GGA-PBEsol predicts that Hf2CN (space group R-3m, no. 166) (under -0.5% of biaxial strain in the (0001) plane ({111} on the underlying cubic axes)) has a unit cell dimension a of 3.206 Å and a unit-cell parameter c of 31.59 Å. GGA-PBE gives a Mn-on-Ru substitution (Mn_Ru) in FeSi-type RuSi (space group P2_13, no. 198) (1 in 16) a unit cell dimension a of 4.723 Å, a mean dopant–neighbour distance over the 13 closest atoms of 2.669 Å and a relative variation of the volume per atom of -0.820 %. GGA-PBE predicts that a N-on-O substitution (N_O) (site 3 of 4) in ScLuSi2O7 (space group C2, no. 5) (1 in 21) has a unit cell dimension a of 6.680 Å, a unit-cell parameter b of 8.732 Å, a unit-cell parameter c of 4.756 Å, a mean dopant–neighbour distance over the 2 closest atoms of 1.703 Å and a relative variation of the volume per atom of 0.559 %. r2SCAN meta-GGA predicts that In substituting for Ag in AgCu5Sn2 (space group Pmm2) (1 in 4) has a unit cell dimension a of 4.280 Å, a unit-cell parameter b of 5.833 Å, a unit-cell parameter c of 4.867 Å, a mean dopant–neighbour distance over the 12 closest atoms of 2.920 Å and a relative variation of the volume per atom of 1.845 %. GGA-PBEsol predicts that a Ga-on-Zn substitution (Ga_Zn) in ZnMn (space group Pm-3m, no. 221) (6.25% Ga) has a unit cell dimension a of 2.934 Å, a mean dopant–neighbour distance over the 8 closest atoms of 2.530 Å and a relative variation of the volume per atom of -0.212 %. GGA-PBE predicts that a La-on-Ca substitution (La_Ca) in fluorite CaF2 (1 in 8) has a unit cell dimension a of 5.585 Å, a mean dopant–neighbour distance over the 8 closest atoms of 2.501 Å and a relative variation of the volume per atom of 3.847 %. GGA-PBE predicts that a Bi-on-Te substitution (Bi_Te) (3-fold site) in a sheet of GeSb2Se2Te2 (1 in 8) has a unit cell dimension a of 4.152 Å, a vertical distance between the top and bottom atoms of 10.88 Å, a mean dopant–neighbour distance over the 3 closest atoms of 2.825 Å and a change in the in-plane area per atom of 0.417 %. DFT-LDA gives Ta3Hf2 (space group C2/m, no. 12) a unit cell dimension a of 13.83 Å, a unit-cell parameter b of 4.629 Å, a unit-cell parameter c of 2.904 Å, a ρ of 16.11 g/cm³, an average nearest-neighbor distance ⟨dNN⟩ of 2.817 Å and a lattice angle β of the conventional cell of 94.14 degrees. GGA-PBEsol predicts that Zr substituting for Hf in Sr2HfTiO6 (space group I4/m) (1 in 4) has a unit cell dimension a of 5.605 Å, a unit-cell parameter c of 8.052 Å, a mean dopant–neighbour distance over the 6 closest atoms of 2.074 Å and a relative variation of the volume per atom of 0.296 %. GGA-PBEsol gives ilmenite-type TiCdO3 a unit cell dimension a of 5.242 Å, a unit-cell parameter c of 14.85 Å, a ρ of 5.873 g/cm³, an average nearest-neighbor distance ⟨dNN⟩ of 1.950 Å and an average bond length from Ti to its 6 closest atoms of 1.980 Å. As measured, it has a = 5.248, c = 14.906 Å (ilmenite, low-temperature form) and a density of 5.8 g/cm³ (ilmenite). r2SCAN meta-GGA gives O substituting for N (next to 3 Al and 1 Ga) in InGa3Al2N6 (space group Cm) (1 in 18) a unit cell dimension a of 11.88 Å, a unit-cell parameter b of 3.214 Å, a unit-cell parameter c of 7.678 Å, a mean dopant–neighbour distance over the 4 closest atoms of 1.994 Å and a relative variation of the volume per atom of 0.850 %. GGA-PBE gives a (110) film of LiI (about 11 Å thick) a unit cell dimension a of 4.256 Å, a unit-cell parameter b of 6.019 Å, an average nearest-neighbor distance ⟨dNN⟩ of 2.862 Å and a vertical distance between the top and bottom atoms of 8.657 Å. GGA-PBE gives a Ga-on-Ge substitution (Ga_Ge) (site 2 of 2) in CGe2Si5 (space group R3m, no. 160) (1 in 8) a unit cell dimension a of 3.732 Å, a unit-cell parameter c of 37.24 Å, a mean dopant–neighbour distance over the 4 closest atoms of 2.384 Å and a relative variation of the volume per atom of -0.121 %. r2SCAN meta-GGA gives RuZrBa2O6 (space group P4/mmm, no. 123) a unit cell dimension a of 4.115 Å and a unit-cell parameter c of 8.215 Å. GGA-PBEsol predicts that a C-on-N substitution (C_N) in GaN (space group I-4m2, no. 119) (under -2.4% of biaxial strain in the (001) plane, 1 in 16) has a unit cell dimension a of 3.103 Å, a unit-cell parameter c of 4.641 Å, a mean dopant–neighbour distance over the 4 closest atoms of 1.940 Å and a relative variation of the volume per atom of 0.599 %. GGA-PBEsol gives a (110)-oriented film of InSb (about 9 Å thick) a unit cell dimension a of 4.594 Å, a unit-cell parameter b of 6.496 Å, an average nearest-neighbor distance ⟨dNN⟩ of 2.809 Å and a vertical distance between the top and bottom atoms of 7.580 Å. GGA-PBE gives a P-on-C substitution (P_C) (3-fold site) in WSiC2 (space group R3m, no. 160) (7.14% P) a unit cell dimension a of 3.142 Å, a unit-cell parameter c of 17.06 Å, a mean dopant–neighbour distance over the 3 closest atoms of 2.225 Å and a relative variation of the volume per atom of 3.257 %. GGA-PBE predicts that Ti3Te4 (space group C2/m, no. 12) has a unit cell dimension a of 14.40 Å, a unit-cell parameter b of 3.811 Å, a unit-cell parameter c of 7.079 Å, a ρ of 6.404 g/cm³, an average nearest-neighbor distance ⟨dNN⟩ of 2.759 Å and a lattice angle β of the conventional cell of 119.2 degrees. GGA-PBE predicts that Ti4NbN5 (space group Immm) has a unit cell dimension a of 3.027 Å, a unit-cell parameter b of 4.290 Å, a unit-cell parameter c of 15.17 Å, a ρ of 5.975 g/cm³, an average nearest-neighbor distance ⟨dNN⟩ of 2.126 Å and a smallest interatomic separation of 2.112 Å. r2SCAN meta-GGA gives a Ga-on-Pt substitution (Ga_Pt) (site 2 of 3) in Al7Pt3MoW (space group P312, no. 149) (16.7% Ga) a unit cell dimension a of 4.942 Å, a unit-cell parameter c of 8.515 Å, a mean dopant–neighbour distance over the 12 closest atoms of 2.790 Å and a relative variation of the volume per atom of 0.288 %. DFT-LDA predicts that C substituting for N in H4NF (space group P63mc) (1 in 6) has a unit cell dimension a of 4.491 Å, a unit-cell parameter c of 6.937 Å, a mean dopant–neighbour distance over the 4 closest atoms of 1.208 Å and a relative variation of the volume per atom of 5.476 %. GGA-PBEsol predicts that Si substituting for Al (site 1 of 3) in Al3GaO6 (space group Cm) (1 in 9) has a unit cell dimension a of 11.94 Å, a unit-cell parameter b of 2.959 Å, a unit-cell parameter c of 5.743 Å, a mean dopant–neighbour distance over the 6 closest atoms of 1.838 Å and a relative variation of the volume per atom of 0.860 %. r2SCAN meta-GGA predicts that a Ge-on-Si substitution (Ge_Si) (next to 2 Hf, 6 Si, 1 Ti and 3 W) in HfW2TiSi4 (space group Pmm2, no. 25) (12.5% Ge) (remark: doubtful: the cells may differ in a second way, such as a distortion that only some of them made, so their differences needn't come from the stated change) has a unit cell dimension a of 3.038 Å, a unit-cell parameter b of 7.844 Å, a unit-cell parameter c of 5.254 Å, a mean dopant–neighbour distance over the 12 closest atoms of 2.865 Å and a relative variation of the volume per atom of 0.786 %. GGA-PBEsol gives ordered PtGe0.5Si0.5 (space group Pmma, no. 51) a unit cell dimension a of 4.898 Å, a unit-cell parameter b of 4.902 Å and a unit-cell parameter c of 5.008 Å.